First-principles data

At the DFT (r2SCAN) level, BaSrPt2Ga2 (P-3m1) shows an electronic density of states N(E_F) with SO coupling of 0.55 per eV per atom.
At the DFT (r2SCAN) level, Hf2TaSn (P4/mmm) shows an electronic density of states N(E_F) with SO coupling of 0.55 per eV per atom.
According to DFT (r2SCAN), La3Au4Zn2 (Amm2) has an electronic density of states N(E_F) with SO coupling of 0.63 per eV per atom.
At the DFT (r2SCAN) level, TaNbVRu (F-43m) shows an electronic density of states N(E_F) with SO coupling of 0.51 per eV per atom and an atomization energy per atom with SOC of 6.43 eV atom⁻¹.